First-principles data

We ran harmonic transition-state theory on rev-vdW-DF2 on the reaction HCOOH* → CHOH* + O* on Ru(0001) (remark: this method missed its lab check on barriers) and found that its log10 k_f(200 °C) in s⁻¹ is 6.0, its log10 k_f(300 °C) in s⁻¹ is 7.1, its log10 k_f(400 °C) in s⁻¹ is 7.8, its 300 °C reverse rate constant per site at unit coverages, log10(k/s⁻¹) is 2.5 and its base-10 logarithm of the reactive sticking coefficient at 300 °C is -2.4.
When the reaction Ir(acac)(CO)2* → Ir(CO)2* + acac* on Ir(111) precovered with 2.5 acac per nm² (1.61 nm² cell, acac: acetylacetonate) is calculated with harmonic transition-state theory on r2SCAN+rVV10//rev-vdW-DF2 (remark: the same calculation in rev-vdW-DF2 missed its lab check on clean surfaces' barriers; DFT didn't follow the whole path; may be too fast, as any rise to the separated fragments isn't counted), the log10 k_f(200 °C) in s⁻¹ is 1.3, the log10 k_f(300 °C) in s⁻¹ is 3.2, the log10 k_f(400 °C) in s⁻¹ is 4.6 and the log10 of the reactive sticking coefficient at 300 °C, neglecting site blocking by the layer is 0.0.